Computed values

lanthanum orthoantimonate (#15)
functional: DFT-HSE06
Sb–neighbour distance averaged over the 6 closest atoms: 2.018 Å